Q: What does rev-vdW-DF2 give for solid Mn2(C8H19N2)2(NEt2)2 (C8H19N2 has SMILES CC[N-]C(C)(C)CN(C)C) (molecular crystal, space group P-1, 2 formula units per primitive cell) (remark: the crystal's bond lengths may be wrong, to judge by measurements)?
A: The average length of the Mn–N bonds is 2.103 angstrom, the mean bridged Mn-Mn distance is 2.528 Å, the min. intermol. H-H dist. is 2.07 angstrom, the shortest C···H contact between neighbouring molecules is 2.70 angstrom and the min. intermol. C-C dist. is 3.62 angstrom.